crystal  symmetry  system  functional  remark  result
SrLa2SnO6  R3, #146  -  PBEsol  -  atomic volume 15.6 Å3/atom
PbTiO3  C2/m  (010) surface, 7.6 Å film  HSE06  -  conduction band minimum below the vacuum level 2.07 eV
CaRhSiN  P4/nmm, #129  (100) slab, 3.9-Å-thick slab  GAM  doubtful  density of states N(E) averaged over approximately EF ± 0.2 eV 0.175 states/eV per atom
CoIrSi4  P4/mmm  Au substituting for Ir, 1 in 4  r2SCAN  -  substitution energy 2.04 eV
Ca6Pt5Au  Immm, #71  neutral interstitial O atom, supercell size: 24 atoms  r2SCAN  -  maximum host-atom displacement 0.698 angstrom
Ta2VC2  -  slab cut parallel to the (11-20) plane, ≈9-Å-thick layer with the outermost Ta substituted by Hf, indices in the ordered crystal's lattice basis  PBEsol  -  density of states N(E) averaged over approximately EF ± 0.2 eV 0.437 states/eV per atom
TiPtAuCu  I-4m2, #119  (100) slab, 11.7-Å-thick slab  PBEsol  -  surface energy 2.05 J m⁻²
Pt4GaSn  P4/mmm, #123  (101) slab, 13.7-Å-thick slab  r2SCAN  -  theoretical energy band gap 0.00 eV
Ag5Cu2  R-3m  -  PET-OMat-S (machine-learned potential)  -  formation energy per atom 0.07 eV/atom
Ca2CoCuN2  Pmmm, #47  neutral N vacancy (next to 2 Co), supercell size: 24 atoms  HSE06  -  theoretical maximum bandgap in the neighbourhood of the Fermi energy 1.166 eV; theoretical HOMO-LUMO energy gap ΔEHL 0.000 eV
Li2MgCoF6  R3  -  r2SCAN  -  Voigt–Reuss–Hill shear modulus 42.09 GPa; isotropic Young's modulus in the Voigt–Reuss–Hill (VRH) scheme 107.8 GPa; C11 138.8 GPa; C12 55.87 GPa; C13 53.94 GPa; C33 132.5 GPa
Pd2Au3CuSn6  P-3m1  (10-10) surface, 10.9 Å film  HSE06  -  density of states N(E) averaged over approximately EF ± 0.2 eV 0.412 states/eV per atom